Pb2Bi2S5, sheet, two layers, parallel, S over a deeper S
functional: HSE06
computed smallest direct gap: 1.348 eV